HSE06 on r2SCAN geometries predicts that a Zn atom (with a share of the trapped electrons; neighbours O at 1.95, 2.08 and 2.09 Å; nearest metal Zn at 2.49 Å; 1.3 Å from the defect) at an O vacancy (charge 0; the missing O was bonded to 1 Ga and 3 Zn; nearest metals Zn at 1.3 Å, Zn at 1.6 Å, Zn at 1.8 Å, Ga at 2.3 Å and Zn at 3.3 Å) in amorphous Ga-Zn oxide (Ga:Zn = 1:5) (remark: such values missed their lab check; a learned potential made the glass) has a ⁶⁷Zn quadrupole coupling C_Q (eQV_zz/h) of -23.4 MHz and a quadrupolar asymmetry parameter ηQ of 0.49.

DFT-r2SCAN predicts that a Zn atom (bonded to 5 O; to 4 O without the defect; 4.00 Å from the defect) at an O vacancy holding one H (charge -1; as H on metal; the missing O was bonded to 1 In, 1 Ga and 2 Zn; nearest metals In at 1.7 Å, In at 2.1 Å, Zn at 2.2 Å, Ga at 2.7 Å and Zn at 3.2 Å) in amorphous In-Ga-Zn oxide (In:Ga:Zn = 1:1:2) (remark: such values missed their lab check; a learned potential made the glass; metals trap two of the electrons, and in HSE06 such forms are almost never as stable as charge +1; includes a lasting rearrangement of the glass) has a ⁶⁷Zn quadrupole coupling C_Q (eQV_zz/h) of 33.7 MHz and a quadrupolar asymmetry parameter ηQ of 0.88.